Computed values

When YTiBSe (P6_3mc) is calculated with PBE, the net spin moment is 0.00 μB per atom.
When TlIF6 (R3) is calculated with r2SCAN, the net spin moment is 0.00 μB per atom.
We ran PBE on LaEuCoAl6 (F-43m) and found that its net spin moment is 0.00 μB per atom.
When Ca2AgCdO4 (C2/m) is calculated with PBE0, the net spin moment is 0.00 μB per atom.
When ScSeBr (Pmmn) is calculated with PBE, the net spin moment is 0.00 μB per atom.
When TiMn2 (R-3m) is calculated with r2SCAN, the net spin moment is 0.61 μB per atom.
When HfNbIr4B4 (P1) is calculated with r2SCAN, the net spin moment is 0.00 μB per atom.
We ran r2SCAN on LuScFe6B4 (P6/mmm) and found that its net spin moment is 0.00 μB per atom.